DFT results

gas-phase reaction of MoO₂F₂ with (CH₃)₂NNH₂ giving MoO₂(CH₃N(CH₃)NH)F and HF
functional: PW6B95-D3(BJ)//ωB97X-D3(BJ)
remark: the same calculation in ωB97M-V missed its lab check on transition metals' reaction enthalpies
ΔH_rxn at 298 K: 1.7 kJ/mol